B2GP-PLYP-D3(BJ)//ωB97X-D3(BJ) gives the reaction ScCl₂(g) + e⁻ → ScCl(g) + Cl⁻(g) (remark: not checked against measurements; a ground state's spin is unsure) an Eth (thermochemical, 0 K) of 1.45 eV.

B2GP-PLYP-D3(BJ)//ωB97X-D3(BJ) gives the gas-phase dissociative electron attachment e⁻ + MoO2MeCl → Mo(O)MeCl + O⁻ (remark: not checked against measurements) an Eth (thermochemical, 0 K) of 5.35 eV.